DFT results

Within HSE06, the (100) surface of Cs2SCl4Br2 (I4/mmm) (11.1 Å film) is found to have a ⟨dNN⟩ of 2.627 Å, a vertical distance between the film's topmost and bottommost nuclei of 10.91 Å and a min. internuclear distance of 2.206 Å.

The (110) surface of ZrRhZnIn (F-43m) (9.1 Å film) was studied in r2SCAN, where its ⟨dNN⟩ equals 2.693 Å, its vertical distance between the film's topmost and bottommost nuclei equals 8.183 Å and its min. internuclear distance equals 2.664 Å.

Within HSE06, the (110) surface of GaAl4N5 (I4/m) (13.7 Å film) is found to have a ⟨dNN⟩ of 1.947 Å, a vertical distance between the film's topmost and bottommost nuclei of 12.95 Å and a min. internuclear distance of 1.821 Å.

A (100) slab of ScNbSi (P4/nmm) (5.8 Å thick) was studied in r2SCAN, where its ⟨dNN⟩ equals 2.693 Å, its vertical distance between the film's topmost and bottommost nuclei equals 3.845 Å and its min. internuclear distance equals 2.645 Å.

Within HSE06, a (001) slab of TlTaSe3 (Pnma) (22.1 Å thick) is found to have a ⟨dNN⟩ of 2.600 Å, a vertical distance between the film's topmost and bottommost nuclei of 21.77 Å and a min. internuclear distance of 2.358 Å.

Within r2SCAN, the (11-20) surface of CoPtNiSi3 (R3m) (5.6 Å film) is found to have a ⟨dNN⟩ of 2.267 Å and a min. internuclear distance of 2.181 Å.

Within r2SCAN, a (100) slab of SrCuCrAs2 (I-4m2) (6.0 Å thick) is found to have a ⟨dNN⟩ of 2.551 Å, a vertical distance between the film's topmost and bottommost nuclei of 4.189 Å and a min. internuclear distance of 2.310 Å.

The (10-10) surface of Mg3La3IrPd2 (P-62m) (6.5 Å film) was studied in PBEsol, where its ⟨dNN⟩ equals 2.811 Å, its vertical distance between the film's topmost and bottommost nuclei equals 4.985 Å and its min. internuclear distance equals 2.679 Å.

The (010) surface of FePd6Au5 (Cmmm) (6.0 Å film) was studied in PBEsol, where its ⟨dNN⟩ equals 2.702 Å, its vertical distance between the film's topmost and bottommost nuclei equals 4.015 Å and its min. internuclear distance equals 2.639 Å.

Within r2SCAN, a (110) slab of TiNb2C2 (C2/c) (17.8 Å thick) is found to have a ⟨dNN⟩ of 2.104 Å, a vertical distance between the film's topmost and bottommost nuclei of 16.50 Å and a min. internuclear distance of 2.049 Å.

A (100) slab of Zr3FeCu (C2/m) (15.7 Å thick) was studied in r2SCAN, where its ⟨dNN⟩ equals 2.524 Å, its vertical distance between the film's topmost and bottommost nuclei equals 14.61 Å and its min. internuclear distance equals 2.286 Å.

Within r2SCAN, the (11-20) surface of Co4PtNi2 (R3m) (3.8 Å film) is found to have a ⟨dNN⟩ of 2.337 Å, a vertical distance between the film's topmost and bottommost nuclei of 2.848 Å and a min. internuclear distance of 2.174 Å.

A (100) film of YAuCuSi2 (ca. 10 Å thick, outermost gold exchanged for cadmium) was studied in PBEsol, where its ⟨dNN⟩ equals 2.520 Å, its separation of the outermost nuclei along the surface normal equals 9.154 Å and its substituent–host nearest-neighbor distance in the film equals 2.628 Å.

The (100) surface of La2Cu2O5 (C2/m) (12.2 Å film) was studied in r2SCAN, where its ⟨dNN⟩ equals 2.016 Å, its vertical distance between the film's topmost and bottommost nuclei equals 10.44 Å and its min. internuclear distance equals 1.873 Å.

A (010) slab of AuCoS2 (P2/c) (6.6 Å thick) was studied in r2SCAN, where its ⟨dNN⟩ equals 2.211 Å, its vertical distance between the film's topmost and bottommost nuclei equals 4.972 Å and its min. internuclear distance equals 2.118 Å.

A (10-10) slab of Y3Pd2Zn (P-3m1) (8.5 Å thick) was studied in r2SCAN, where its ⟨dNN⟩ equals 2.842 Å, its vertical distance between the film's topmost and bottommost nuclei equals 7.165 Å and its min. internuclear distance equals 2.728 Å.

A sheet of SnTiNb2S8 (C2) (1 layer thick) was studied in r2SCAN+D3(BJ) (remark: doubtful: the cells may differ in a second way, such as a distortion that only some of them made, so their differences needn't come from the stated change), where its ⟨dNN⟩ equals 2.446 Å.

Within r2SCAN, a (110) slab of BaZnP (C2/m) (11.7 Å thick) is found to have a ⟨dNN⟩ of 2.669 Å, a vertical distance between the film's topmost and bottommost nuclei of 10.60 Å and a min. internuclear distance of 2.356 Å.

Within r2SCAN, a (11-20) slab of Ir3Pt (R-3m) (4.1 Å thick) is found to have a ⟨dNN⟩ of 2.576 Å, a vertical distance between the film's topmost and bottommost nuclei of 2.716 Å and a min. internuclear distance of 2.467 Å.

Within HSE06, a (10-10) slab of LiTl2TiCl6 (P-3m1) (5.9 Å thick) is found to have a ⟨dNN⟩ of 2.574 Å, a vertical distance between the film's topmost and bottommost nuclei of 3.815 Å and a min. internuclear distance of 2.372 Å.

Within HSE06, the (100) surface of KGaPo2 (I4/mcm) (8.7 Å film) is found to have a ⟨dNN⟩ of 2.958 Å, a vertical distance between the film's topmost and bottommost nuclei of 7.559 Å and a min. internuclear distance of 2.734 Å.

A (110) slab of CoPt2Pd2 (I4/mmm) (3.8 Å thick) was studied in r2SCAN, where its ⟨dNN⟩ equals 2.594 Å, its vertical distance between the film's topmost and bottommost nuclei equals 1.885 Å and its min. internuclear distance equals 2.529 Å.

Within r2SCAN, a (10-10) slab of ScAuIn (P-62m) (4.4 Å thick) is found to have a ⟨dNN⟩ of 2.829 Å, a vertical distance between the film's topmost and bottommost nuclei of 3.263 Å and a min. internuclear distance of 2.824 Å.

Within r2SCAN, a (010) slab of VNbO4 (Pbcn) (5.7 Å thick) is found to have a ⟨dNN⟩ of 1.859 Å, a vertical distance between the film's topmost and bottommost nuclei of 4.522 Å and a min. internuclear distance of 1.859 Å.